Simulation summary

At the DFT (r2SCAN) level, monoclinic Sc3Au2Al4 [C2/m] (lattice parameters set to Sc3Au2Ga4 values) shows a mean density of states in a window of roughly ±0.2 eV centred on EF of 0.481 states/eV per atom.
According to DFT-PBEsol, LiZrCoPb [P4222] has a calculated VBM–CBM gap of 0.0 eV.
According to DFT-PBEsol, Au6PbBi [Pmm2] has an elastic Debye temperature θD of 135.2 K.
According to DFT-PBEsol, Ga3AlBP5 [R3m] has an elastic Debye temperature θD of 490.5 K and a direction-averaged hole mass mh (harmonic mean) of 0.251 m_0.
According to r²SCAN0, Pb2Sn2S3Te [Cm] (remark: doubtful) has an absorption edge at α = 10 μm⁻¹ of 1.157 eV, a reflectance (589 nm) of 49.98 %, a n(589 nm) of 5.450, an Im(ñ) at 589 nm of 1.407, a n(193 nm) of 0.945 and an Im(ñ) at 193 nm of 2.230.
According to DFT (r2SCAN), Nb6Co7 μ phase (+1% [0001] uniaxial strain) has a mean density of states in a window of roughly ±0.4 eV centred on EF of 1.095 states/eV per atom, a spin polarisation of the electronic states near the Fermi level of -17.61 % and a maximum local spin moment of 1.728 μB.
According to hybrid DFT (HSE06), WRhCoCu [F-43m] (remark: doubtful) has a magnetization M of 0.3 μB per atom.
According to SCAN, tetragonal CrPt2In [P4/mmm] (biaxially strained by -2.4% in the (001) plane) has a maximum local spin moment of 3.660 μB.